At the DFT-r2SCAN level, a neutral Cu_Ge center in Rh₂CuGe [Fm3̄m] (32-atom cell) shows a density of states within about 0.4 eV of the Fermi energy of 0.619 states/eV per atom.

At the DFT-r2SCAN level, Ge₃N₄ [I4₁/amd] shows a calculated width of the largest electronic gap close to EF of 2.681 eV and a calculated E_LUMO − E_HOMO of 2.681 eV.

According to DFT-r2SCAN, a (101)-oriented surface of V₄SiSb₂ [I4/mcm] (6.3 Å film) has an average nearest-neighbor distance of 2.455 Å, a film thickness (nucleus to nucleus) of 5.281 Å and a minimum interatomic distance of 2.365 Å.

At the DFT (LDA) level, a (110)-oriented surface of Ni₃Sn₂Sb [Cmcm] (17.7 Å film) shows a density of states within about 0.2 eV of the Fermi energy of 0.584 states/eV per atom.

At the DFT-PBEsol level, a film with its surfaces parallel to the (100) planes of CsCdAs (about 9 Å thick (on the ordered crystal's own axes)) shows a cell parameter a of 4.603 Å, a unit-cell parameter b of 8.654 Å, an average nearest-neighbor distance of 2.978 Å and a geometric thickness (center to center of the outermost atoms) of 7.500 Å.

At the SevenNet-0 (machine-learned potential) level, a (100)-oriented surface of HfNb₅C₄ [C2/m] (13.2 Å film) shows a surface energy σ of 1.96 J/m^2.

According to DFT-PBEsol, a film with its surfaces parallel to the (101̄1) planes of Au₄InGa₂ (about 11 Å thick (on the ordered crystal's own axes), with Si for the outermost Ga) has a density of states within about 0.2 eV of the Fermi energy of 0.338 states/eV per atom.

According to DFT-PBEsol, a F_O center (site 2 of 3) in Y₄S₃O₄ [Amm2] (1 in 12) (remark: doubtful) has a substitutional energy of 0.42 eV.

According to DFT-HSE06, a (010)-oriented surface of CdZn₃Te₄ [Cm] (6.5 Å film) has a surface energy σ of 0.27 J/m^2.

At the DFT-r2SCAN level, Tl substituting for In (site 1 of 2) in Cu2ZnIn2S5 [P1] (1 in 8) shows a cell parameter a of 3.917 Å, a unit-cell parameter b of 5.486 Å, a unit-cell edge length c of 10.34 Å, an average distance from the dopant site to its 4 nearest neighbors of 2.574 Å and a relative change in volume per atom of 0.522 %.

According to DFT-r2SCAN, a Hf_Mo center in Mo₂GaC MAX phase (1 in 16) has a substitutional energy of -1.52 eV.

According to DFT-r2SCAN, a (100)-oriented surface of Ti₂PdZn [I4/mmm] (3.8 Å film) has a vacuum work function of 3.82 eV.

At the mBEEF level, a (101̄0)-oriented surface of ScPd₂Ga [P6₃/mmc] (11.1 Å film) shows a density of states within about 0.2 eV of the Fermi energy of 0.613 states/eV per atom.

According to r2SCAN0, Ge₇C [Imm2] has a calculated width of the largest electronic gap close to EF of 0.579 eV and a calculated E_LUMO − E_HOMO of 0.579 eV.

At the DD-RSH-CAM level, AgBC₄N₄ [P4̄3m] shows a calculated width of the largest electronic gap close to EF of 9.458 eV and a calculated E_LUMO − E_HOMO of 9.458 eV.

According to PBEsol+DMFT, Fe₆ZrGe₄ [R3̄m] (remark: not the ground state) has a max. long-lived d moment (PM state) of 1.607 Bohr magnetons, a max. d-shell μ_inst of 2.241 Bohr magnetons and a quasiparticle mass enhancement factor m*/mb of 3.843.

According to SG4, Al substituting for Mg in MgYCu [Pbcm] (1 in 8) has a substitutional energy of -0.70 eV.

At the r2SCAN+D3(BJ) level, a neutral S vacancy in Mo2SSe3 [P3m1] (24-atom cell) shows a mean outward relaxation of the nearest neighbours around the defect of -0.018 Å and a maximum change in position of a host atom of 0.052 Å.

At the DFT-HSE06 level, Ca2HfZr3Ir4 [C222] (remark: doubtful: it includes the strain energy of another functional's geometry) shows a ΔEf of -0.82 eV per atom.

At the DFT-PBEsol level, HfTa₅Ir₁₀ [P2/m] shows an atomic volume of 15.4 A^3/atom.

According to DFT-r2SCAN, a (0001)-oriented surface of Rh₃Al₄ [R3̄m] (13.4 Å film) has a surface energy σ of 1.62 J/m^2.

According to DFT-PBEsol, RbCdSbBr₅Cl [P1] has a ΔEf of -1.12 eV per atom.

According to revPBE0, Fr₂AgBiCl₆ [Fm3̄m] has a calculated width of the largest electronic gap close to EF of 3.591 eV and a calculated E_LUMO − E_HOMO of 3.591 eV.

According to DFT-PBEsol, BSi2P [I-42d] (remark: doubtful: the gap is so narrow that the bands may be inverted) has an average electron effective mass of 0.29 m₀.